First-principles data

Calculations on tetragonal ordered InSb0.5As0.5 (I-42m) with DFT (PBE) yield an energy relative to the P-4m2 order with 33% unlike pairs of -2.515 meV/atom.